Computed values

crystal  symmetry  case  method  remark  result
Si2N2O  Cmc2_1, #36  C-C pair (C_N–C_N), charge state 0, total spin 1, approximate point group C1  r²SCAN on HSE06 geometries  -  total spin-up minus spin-down population of the C atoms 1.62 electrons; total spin-up minus spin-down population of the N atoms 0.15 electrons; total spin-up minus spin-down population of the O atoms 0.14 electrons; total spin-up minus spin-down population of the Si atoms 0.10 electrons
4H-SiC  -  Ga-Sc pair (Ga_Si–Sc_Si), 4H, charge state -1, S = 1/2, hexagonal and quasi-cubic Si sites, approximately Cs symmetry  HSE06  -  total spin-up minus spin-down population of the C atoms 0.87 electrons; total spin-up minus spin-down population of the Ga atoms 0.00 electrons; total spin-up minus spin-down population of the Sc atoms 0.10 electrons; total spin-up minus spin-down population of the Si atoms 0.02 electrons
monoclinic HfO2  -  C-Cu pair (C_O–Cu_i), charge state 0, total spin 1/2, O site with CN = 4 (avg. O–Hf 2.20 Å), point group ≈ C1  PBEsol on HSE06 geometries  -  total spin-up minus spin-down population of the C atoms 0.55 electrons; total spin-up minus spin-down population of the Cu atoms 0.13 electrons; total spin-up minus spin-down population of the Hf atoms 0.11 electrons; total spin-up minus spin-down population of the O atoms 0.21 electrons
HfZrO4  Pc, #7  C-Sr pair (C_O–Sr_Hf), ferroelectric orthorhombic phase with alternating (001) planes of Hf and Zr, q = +1, S = 1/2, at the O site neighboring 2 Hf and 2 Zr at 2.19 Å on average, near-C1 symmetry  HSE06  this charge is never the stable one  total spin-up minus spin-down population of the C atoms 0.56 electrons; total spin-up minus spin-down population of the Hf atoms 0.06 electrons; total spin-up minus spin-down population of the O atoms 0.27 electrons; total spin-up minus spin-down population of the Sr atoms 0.00 electrons; total spin-up minus spin-down population of the Zr atoms 0.11 electrons
C  Fd-3m, #227  substitutional Hg (Hg_C), q = +1, S = 3/2, approximately T_d symmetry  PBEsol on HSE06 geometries  -  total spin-up minus spin-down population of the C atoms 2.61 electrons; total spin-up minus spin-down population of the Hg atoms 0.39 electrons